DFT results

We ran r2SCAN on OsU2C2 (I4/mmm, No. 139) and found that its worst-axis resistivity scaling figure of merit ρ0 × λ is 262 ×10⁻¹⁶ Ω m². When Sc2ZrC2 (R-3m) is calculated with r2SCAN, the worst-axis resistivity scaling figure of merit ρ0 × λ is 138 ×10⁻¹⁶ Ω m².